formula  space group  system  method  remark  ε(+/−) − Ev [eV]  ∂(ε(+1/-1) − E_VBM)/∂P [meV/GPa]  pressure derivative of the (+1/-1) level depth below the conduction-band minimum [meV/GPa]
hafnia  Pca2_1, no. 29  H_i, ground-state configuration in each charge state  DD-r2SCAN  not checked against measurements  4.47  6  6